DFT results

ZrIn₃ (I4/mmm), +2.4% equibiaxial strain in (001)
functional: DFT (LDA)
remark: without LO-TO splitting
maximum zone-center phonon frequency (no LO-TO splitting): 169 cm⁻¹